Computed values

- AlGa3Se4TeS (Pm): r2SCAN energy relative to the composition-weighted average of Ga4Se4TeS and Al4Se4TeS in their Pmm2 forms 1.323 meV/atom